Simulation summary

With PBEsol on HSE06 geometries, we obtain for molybdenum at the titanium position (MoTi) in tetragonal O$_{3}$SrTi (I4/mcm) (charge 0, spin 1, about C4h symmetry, nucleus: Ti with 6 O at 1.88 to 1.99 Å, 3.9 Å from the atom with the most spin, mean of 2 alike) (remark: hardly checked against measurements for such a metal; some of the distortion may be the host's own; the orbital term is left out, and may be large) an axial ⁴⁷Ti hyperfine coupling b (A∥ = a + 2b) of -0.43 MHz.